pristine (110) facet of Nb, ordered monolayer of the carboxylic acid C9H18O2 (R-COOH → RCOO* + ½ H2, R = octyl), coverage 5.21 molecules nm⁻², 2 per surface cell | rev-vdW-DF2 (remark: this kind of calculation missed its lab check; a carboxylate has bent over, and binds through its carbon too) | monolayer thickness (from the uncoated surface's top atom to the molecules', not counting H): 12.1 Å
clean GaN(10-10) surface, ordered monolayer of the carboxylic acid C5H10O2 (R-COOH → RCOO* + H*, R = butyl, H* on a surface anion), coverage 3.04 molecules nm⁻², 1 per surface cell | rev-vdW-DF2 (remark: this kind of calculation missed its lab check) | monolayer thickness (from the uncoated surface's top atom to the molecules', not counting H): 3.8 Å
bare TiC(100), ordered monolayer of the thiol C18H38S (R-SH → RS* + ½ H2, R = octadecyl), 4.29 molecules per nm², 2 per cell | rev-vdW-DF2 (remark: this kind of calculation missed its lab check) | monolayer thickness (from the uncoated surface's top atom to the molecules', not counting H): 18.3 Å
Ge(111), with one H on each top Ge atom, ordered monolayer of the alkyne C6H10 (Ge-H* + R-C≡CH → Ge-CH=CHR*, R = butyl), 3.61 molecules per nm², 1 per cell | rev-vdW-DF2 (remark: this kind of calculation missed its lab check) | monolayer thickness (from the uncoated surface's top atom to the molecules', not counting H): 5.8 Å
pristine anatase TiO2(101), ordered monolayer of the phosphonic acid C12H24F3O3P (R-PO(OH)2 → RPO3H* + H*, R = 12,12,12-trifluorododecyl, H* on a surface anion), coverage 2.58 molecules nm⁻², 1 per surface cell | rev-vdW-DF2 (remark: this kind of calculation missed its lab check) | monolayer thickness (from the uncoated surface's top atom to the molecules', not counting H): 10.5 Å
pristine (111) facet of Rh, ordered monolayer of the thiol C11H22S (R-SH → RS* + ½ H2, R = undec-10-enyl), coverage 4.02 molecules nm⁻², 1 per surface cell | rev-vdW-DF2 (remark: this kind of calculation missed its lab check) | monolayer thickness (from the uncoated surface's top atom to the molecules', not counting H): 11.5 Å
bare w-ZnO(10-10), ordered monolayer of the alcohol C10H5F17O (R-OH → RO* + H*, R = 1H,1H,2H,2H-perfluorodecyl, H* on a surface anion), coverage 1.99 molecules nm⁻², 1 per surface cell | rev-vdW-DF2 (remark: this kind of calculation missed its lab check) | monolayer thickness (from the uncoated surface's top atom to the molecules', not counting H): 9.0 Å
clean AlN(10-10) surface, ordered monolayer of the sulfonic acid C10H5F17O3S (R-SO3H → RSO3* + H*, R = 1H,1H,2H,2H-perfluorodecyl, H* on a surface anion), coverage 2.16 molecules nm⁻², 1 per surface cell | rev-vdW-DF2 (remark: this kind of calculation missed its lab check) | monolayer thickness (from the uncoated surface's top atom to the molecules', not counting H): 10.5 Å